Within CCSD(T)//ωB97X-D3(BJ), gaseous GaF2(OH) (name: difluoro(hydroxo)gallium) (remark: not checked against measurements) is found to have a first vertical ionization energy of 12.98 eV, an adiabatic IE of 12.00 eV, a vertical EA of 0.37 eV, an adiabatic electron affinity of 1.31 eV and a vertical detachment energy of the anion of 2.72 eV. Within ωB97M-V/SMD//B3LYP-D4, aqueous-phase Si-O bond scission by H3PO4 in the SiGe oxide model cluster SiF3-OGe(OH)3 (3 added explicit waters, c(etchant) = 1 mol/L, along the associative path) (remark: this method missed its lab check) is found to have a Gibbs free energy of association of the separated reactants into the reactant complex at 25 °C of 19.6 kJ mol⁻¹, a ΔG for forming the first intermediate, an adduct, from the separate reactants at 25 °C of 9.9 kJ mol⁻¹, a Gibbs free energy change ΔG on going from the separated reactants to the second TS (Si–O bond formation) at 25 °C of 22.3 kJ mol⁻¹, a ΔG(separated reactants → adduct Int2) at 25 °C of 10.7 kJ mol⁻¹, a ΔG(TS3, H transfer) vs. separated reactants at 25 °C of 25.5 kJ mol⁻¹ and a free energy of adduct intermediate IM3 with respect to the isolated reactants at 25 °C of 16.3 kJ mol⁻¹. the aqueous cleavage of the Si-N bond of Si(OH)3-NH2 (a cluster model of silicon nitride) by acid hydrolysis with H3O⁺ (6 further explicit waters, etchant at 1 mol/L, associative path) was studied in ωB97M-V/SMD//B3LYP-D4 (remark: this method missed its lab check; in ωB97M-V/SMD it lies below a neighboring minimum, so is no barrier from that side), where its G(TS2) − G(separated reactants) for H transfer at 25 °C equals -13.8 kJ mol⁻¹. Within one-shot HSE06 on r²SCAN+rVV10 orbitals and geometries, an antipolar Pbca HfO2 (001) slab in vacuum (6 cation layers) (indices based on a 10.0 × 5.2 × 5.0 Å unit cell, +3% in-plane biaxial strain, no adsorbates) (remark: not checked against measurements; the k-mesh can miss a band edge) is found to have an average ionization potential of the two surfaces of 8.86 eV, an EA (average of both surfaces) of 3.21 eV and a calculated bandgap (counting any surface states) of 5.65 eV. Within harmonic transition-state theory on RPBE//rev-vdW-DF2, the surface step Si2H6* + Br* ⟶ SiH3SiH2* + HBr* on C54-type TiSi2(111) terminated by Si is found to have a log10 of the forward rate constant in site⁻¹ s⁻¹ at 200 °C and unit coverages of 2.4, a log10 of the forward rate constant in site⁻¹ s⁻¹ at 300 °C and unit coverages of 4.2, a log10 of the forward rate constant in site⁻¹ s⁻¹ at 400 °C and unit coverages of 5.4 and a log10 of the reverse rate constant in s⁻¹ at 300 °C, per site at unit coverages of 9.2. The 32 In atoms in amorphous oxide with a metal composition of In:Ga:Zn = 4:2:3 (non-defective cell, melt-quench realization 6) was studied in r2SCAN meta-GGA (remark: such values missed their lab check, which had only other elements; a learned potential made the glass), where its site-averaged absolute value of C_Q for ¹¹⁵In (all In sites) equals 182 MHz, its mean absolute ¹¹⁵In quadrupolar coupling constant C_Q over the 3 sites coordinated by 4 O atoms equals 149 MHz, its mean absolute ¹¹⁵In quadrupolar coupling constant C_Q over the 19 sites coordinated by 5 O atoms equals 196 MHz and its mean absolute ¹¹⁵In quadrupolar coupling constant C_Q over the 10 sites coordinated by 6 O atoms equals 164 MHz. an adlayer of ScCp on Sc/Si-terminated ScSi(010) (axes c < a < b) (1.6 nm² cell) was studied in rev-vdW-DF2 (remark: not checked against measurements; the program warned about an electronic state), where its average formation energy per adsorbate with respect to solid Sc, CH4 gas and H2 gas, 5.0 adsorbates/nm² equals 4.16 eV. SiCl2I(a) → SiClI(a) + Cl(a) on CoSi(100)-Co/Si was studied in optB88-vdW//rev-vdW-DF2 (remark: not checked against measurements), where its reaction energy at infinite separation of the adsorbed species equals 0.09 eV. An In atom (neighbours O at 2.12, 2.14, 2.22, 2.28 and 2.32 Å; nearest metal Zn at 2.93 Å; 2.12 Å from the defect) with the most spin in its sphere at an O vacancy (charge +1; the missing O was bonded to 2 In and 2 Zn; nearest metals Zn at 2.0 Å, In at 2.1 Å, In at 2.3 Å, Zn at 2.5 Å and In at 3.2 Å) in amorphous In-Ga-Zn oxide (In:Ga:Zn = 1:1:2) was studied in LAK on r²SCAN geometries (remark: not checked against measurements; a learned potential made the glass; the isotropic part lacks core polarization; this form is never the stable one in HSE06), where its ¹¹⁵In isotropic hyperfine coupling constant equals 1645 MHz, its ¹¹⁵In hyperfine interaction along the principal axis of weakest coupling equals 1596 MHz, its principal value of A(¹¹⁵In) with the second-largest magnitude equals 1598 MHz and its ¹¹⁵In hyperfine interaction along the principal axis of strongest coupling equals 1741 MHz. Within transition-state theory on ωB97M-V//r²SCAN+rVV10, the reaction Si-H* + GeH4 → Si-GeH3* + H2 on Si(100)-(2×1):H with one H per dimer atom (1.18 nm² supercell, gas pressure 10 Pa) (remark: r2SCAN+rVV10 missed its lab check on sticking probabilities; a lower path may exist; with estimated vibrations) is found to have a common logarithm of the forward reaction rate coefficient (per second, from the adsorbed state) at 250 °C of -14.0. gaseous NbFCl (name: chlorofluoroniobium) was studied in B2GP-PLYP-D3(BJ)//ωB97X-D3(BJ) (remark: not checked against measurements), where its first vertical ionization energy equals 8.22 eV, its adiabatic IE equals 8.08 eV and its vertical EA equals 1.05 eV. polar orthorhombic (Pca21) HfO2 with Si on 6.25% of the cation sites, with the dopants filling adjacent cation planes in turn, normal to the polar phase's b axis (stress-free, Hf30Si2O64 cell, uniform polarization reversal through the tetragonal structure) was studied in DFT (PBEsol) (remark: the same calculation in r2SCAN+rVV10 missed its lab check; real films switch at far lower fields), where its ideal coercive field from the steepest point of the switching energy profile, forward equals 8.1 MV/cm and its backward-switching intrinsic E_c, from the steepest gradient of the energy–polarization path equals 7.9 MV/cm. CH3CH2CH(a) → CH3CH2C(a) + H(a) on TiN(100)-N/Ti was studied in RPBE//rev-vdW-DF2, where its forward barrier E_a,fwd, referenced to the adsorbed reactant equals 1.04 eV. Within PBE0-D3(BJ)/SMD//B3LYP-D4, the aqueous cleavage of the Si-O bond of Si(OH)3-OB(OH)3⁻ (a cluster model of borosilicate glass) by HF with H3O⁺ (microsolvated by 3 additional H2O, c(preassociated etchant) = 1 mol/L, associative path) (remark: this method missed its lab check; in ωB97M-V/SMD it lies below a neighboring minimum, so is no barrier from that side) is found to have a G(TS2) − G(separated reactants) for H transfer at 25 °C of -4.7 kJ mol⁻¹ and a G(TS4) − G(separated reactants) for H transfer at 25 °C of -6.5 kJ mol⁻¹. CO on Rh(111) in the presence of 6.0 nm⁻² of preadsorbed CO (surface cell area 1.01 nm²) was studied in optB88-vdW//rev-vdW-DF2 (remark: the same calculation in rev-vdW-DF2 missed its lab check on clean surfaces), where its ΔE_ads (negative for stable adsorption) equals -1.87 eV and its change in adsorption energy relative to the clean surface (positive = weaker binding) equals 0.13 eV. Within harmonic transition-state theory on RPBE//rev-vdW-DF2, the reaction Al(CH3CH(CH2)CH3)2(Me-amd)* → Al(CH3CH(CH2)CH3)(Me-amd)* + CH3CH(CH2)CH3* on Al-terminated θ-CuAl2(001) (Me-amd: N,N'-dimethylacetamidinate) (remark: the reactant is unbound in this method, so this means little) is found to have a lg(k_fwd/s⁻¹) at 200 °C of 2.6, a lg(k_fwd/s⁻¹) at 300 °C of 4.3 and a lg(k_fwd/s⁻¹) at 400 °C of 5.4. Within transition-state theory on r²SCAN+rVV10 (no better than guessing on published processes), the initial uptake of HfI4 after the inhibitor pyridine (100 Pa; a layer with a one-molecule gap in each cell wherever it stays) on pair of bare Cu(111) and, as its reference, amorphous HfO2 with 6.7 OH/nm² (at 10 Pa precursor) (remark: this method missed its lab check on sticking probabilities; first steps on ideal surfaces, not a film's selectivity; one patch of a glass that a learned potential made; this approach missed its lab check on selectivity; uptake on Cu(111) may be too low; uptake on HfO2 may be too high) is found to have a log10(R_Cu(111)/R_HfO2) for uptake at 150 °C of 0.0 and a log10(R_Cu(111)/R_HfO2) for uptake at 350 °C of 0.0. Within rev-vdW-DF2, Ru(CH3)F4 adsorbed on the Ru (0001) facet (remark: some starts fell apart, so it may be short-lived) is found to have a longest Ru–F bond in the adsorbed species of 2.27 Å. Sm-type lithium (crystal structure from r2SCAN) was studied in HSE06 + Boltzmann transport with a constant mean free path (remark: the same calculation in r2SCAN missed its lab check), where its ordinary Hall coefficient for B ∥ a and ω_cτ ≪ 1 at 295 K (R_H < 0 for electrons) equals -1.16 ×10⁻¹⁰ m³/C, its ordinary Hall coefficient R_0 in the low-field limit (T = 295 K, H ∥ c, negative for electrons) equals -0.798 ×10⁻¹⁰ m³/C and its directionally averaged low-field Hall coefficient R_0 at T = 295 K equals -1.04 ×10⁻¹⁰ m³/C. Within LC-ωPBE-D3(BJ)/SMD//B3LYP-D4, the aqueous reaction H2O + Al(OH)2(OAl(OH)2(H2O))(H2O) → Al(OH)3(H2O) + Al(OH)3(H2O) (undissociated molecules at 1 mol/L in pure water, no explicit solvent) (remark: checked against only a few measurements) is found to have a reaction Gibbs energy Δ_rG at 25 °C of 40.5 kJ mol⁻¹. Within rev-vdW-DF2, molybdenum pentachloride (P-1) (remark: not checked against measurements; has imaginary modes; open d shells are described poorly without a U) is found to have a ΔG_f(200 °C) from Mo(s) and Cl2(g, 1 bar), harmonic approximation of -0.672 eV/atom, a ΔG_f(300 °C) from Mo(s) and Cl2(g, 1 bar), harmonic approximation of -0.610 eV/atom and a ΔG_f(400 °C) from Mo(s) and Cl2(g, 1 bar), harmonic approximation of -0.550 eV/atom. Within r²SCAN+rVV10, one CO2 molecule in amorphous SiOCN (hydrogen content 11 at.%, cell composition Si40O40N18C10H14) (most favorable site in one cell, center to nearest glass atom 2.66 Å before insertion, shortest contact after insertion 2.09 Å for O–H, no thermal motion) (remark: the glass is a bond-switching model; for the intact gas, which may also react with the glass) is found to have a 7th highest guest harmonic frequency in the frozen-host approximation of 100 cm-1, a 8th highest guest harmonic frequency in the frozen-host approximation of 60 cm-1 and a 9th highest guest harmonic frequency in the frozen-host approximation of 40 cm-1. the gas-phase reaction GaH2(SMe) → GaH2 + SMe was studied in CCSD(T)//PBE0-D3(BJ) (remark: not checked against measurements), where its enthalpy of bond dissociation at 298 K equals 349.6 kJ mol⁻¹. Within r²SCAN+rVV10, a monoclinic (P21/c) ZrO2 supercell with 12.5 Y atoms per 100 cation sites and 3.12 compensating vacancies per 100 O sites, with the dopants filling consecutive cation planes stacked along [001] of the polar phase (fully relaxed Zr28Y4O62 supercell) is found to have an effective coordination number (ECN) of Y of 6.4, an average first-shell bond length of Y of 2.251 Å, an effective coordination number (ECN) of Zr of 6.5, an average first-shell bond length of Zr of 2.138 Å, an effective coordination number (ECN) of O of 3.4 and an average first-shell bond length of O of 2.149 Å. the product complex of the gas-phase protolysis Ir(MeCp)(chd) + CH3OH → Ir(CH3O)(chd) + MeCpH (singlet; MeCpH: 1-methylcyclopentadiene, chd: 1,3-cyclohexadiene) was studied in ωB97X-D3(BJ), where its length of the Ir–C bond that is cleaved in the reaction equals 2.20 Å, its Mayer bond order for the iridium–carbon bond that undergoes cleavage in the reaction equals 1.12, its length of the H–O bond that is cleaved in the reaction equals 4.60 Å, its Mayer bond order for the hydrogen–oxygen bond that undergoes cleavage in the reaction equals 0.00, its Ir-O internuclear distance for the bond formed in going from reactants to products equals 1.94 Å and its Mayer bond index of the Ir-O bond that the reaction creates equals 0.79. Within ωB97M-V//PBE0-D3(BJ), the gas-phase reaction AlH3(NMe3) + HF → AlH2F(NMe3) + H2 (remark: not checked against measurements; the reactants first form a complex; the barrier from the reactants' complex may be much higher) is found to have a single-step enthalpy barrier at 298 K from separated reactants of -4.8 kJ mol⁻¹, a single-step Gibbs energy of the transition state relative to separated reactants at 298 K and 1 bar of 36 kJ mol⁻¹, a single-step Gibbs energy of the transition state relative to separated reactants at 500 K and 1 bar of 64 kJ mol⁻¹ and a single-step Gibbs energy of the transition state relative to separated reactants at 700 K and 1 bar of 93 kJ mol⁻¹. An O atom (of a hydroxyl; neighbours Zn at 1.94 Å (which has 4 O), Zn at 2.10 Å (5 O), In at 2.21 Å (5 O); H at 1.060 Å; 1.06 Å from the defect) at interstitial H (charge -1; as a hydroxyl; nearest metals Zn at 2.1 Å, Zn at 2.3 Å, Ga at 2.3 Å, In at 2.7 Å and In at 3.0 Å) in amorphous oxide with a metal composition of In:Ga:Zn = 2:1:1 was studied in r2SCAN meta-GGA (remark: not checked against measurements; a learned potential made the glass; it may ionize in a larger cell; metals trap two of the electrons, and in HSE06 such forms are almost never as stable as charge +1; without the cell's charged background, about 0.2 eV higher per unit of positive charge; with the core hole its sign may differ), where its O 1s binding energy shift in the initial-state approximation, relative to the O mean in the pristine film equals -0.09 eV and its ΔE_B(O 1s, initial state) with respect to the same site in the defect-free cell equals 0.14 eV. An O atom (bonded to 2 In, 1 Ga and 1 Zn; 2.65 Å from the defect) at an O vacancy holding one H (charge -1; as H on metal; the missing O was bonded to 2 In, 1 Ga and 1 Zn; nearest metals In at 2.0 Å, Zn at 2.0 Å, Ga at 2.5 Å, In at 2.6 Å and Zn at 3.1 Å) in amorphous In-Ga-Zn oxide (In:Ga:Zn = 1:3:6) was studied in LAK on r²SCAN geometries (remark: such values missed their lab check; a learned potential made the glass; the structure isn't a minimum in HSE06; metals trap two of the electrons, and in HSE06 such forms are almost never as stable as charge +1; includes a lasting rearrangement of the glass), where its C_Q (e²qQ/h) of ¹⁷O equals 1.54 MHz. sigma-5 (310)[001] symmetric tilt grain boundary in fcc Au with K impurity (areal solute density 1/0.54 nm⁻²) was studied in RPBE (remark: the same calculation in r2SCAN missed its lab check), where its minimum segregation energy over all sites, relative to a substitutional site in bulk Au (negative if bound) equals -1.33 eV. Within CCSD(T)//ωB97X-D3(BJ), the gas-phase dissociative ionization e⁻ + MoCp(CO) → Mo(CO) + Cp⁺ + 2 e⁻ (remark: not checked against measurements; some of this molecule's thresholds have a large triples correction; a ground state's spin is unsure) is found to have a thermochemical reaction threshold ΔE(0 K) of 12.72 eV. an MFM capacitor at V = 0 (film: Pca21 Hf0.5Zr0.5O2 (001), both electrodes: Re (0001)) (8 cation planes thick, ordered alloy, hcp Re strained to fit the film, abrupt single-domain model, polarization counted from cubic fluorite, planes counted from the interface that the polarization points away from) was studied in r²SCAN+rVV10 (remark: not checked against measurements; the electrode is strained by up to 5.5%), where its Fermi-level density of states of cation layer 1 equals 0.15 per eV per cation, its Fermi-level density of states of cation layer 2 equals 0.0074 per eV per cation, its Fermi-level density of states of cation layer 3 equals 0.00035 per eV per cation, its Fermi-level density of states of cation layer 4 equals 3.1e-05 per eV per cation, its Fermi-level density of states of cation layer 5 equals 4.8e-05 per eV per cation and its Fermi-level density of states of cation layer 6 equals 0.00050 per eV per cation. Within r²SCAN-D4/SMD//B3LYP-D4, the aqueous Al(OH)2(H2O)-OAl(OH)2(H2O) + H2O2 reaction (Al–O cleaved, etchant O–O bond preserved, Al2O3 cluster model) (3 additional explicit water molecules, 1 M etchant, pathway in which the metal first binds the incoming group) (remark: this method missed its lab check; the metal has fewer neighbors than in many solids, so may react far more easily than its film; the metal may hold too few waters; ωB97M-V's barriers on metals are below measured ones; forms with a further bridge, which can be much lower, were left out) is found to have a Gibbs free energy barrier at 25 °C (largest rise from the reactants or any preceding minimum) of 48.5 kJ mol⁻¹ and a base-10 logarithm of the per-bond Eyring rate in s⁻¹ at 25 °C and an etchant concentration of 1 mol L⁻¹ of 4.3.